DFT results

tetragonal Zr₂Al (I4/mcm, no. 140), +1% biaxial strain in the (001) plane, other dimensions held; DFT (r2SCAN); ⟨dNN⟩ 2.868 Å; shortest Zr–neighbor distance in the first coordination shell 2.946 Å; longest Zr bond length in the first coordination shell 2.956 Å
HfSi2N4 (R3m), -2% biaxial strain in the (11-20) plane; DFT (PBEsol); cell volume per atom 9.9 Å³ per atom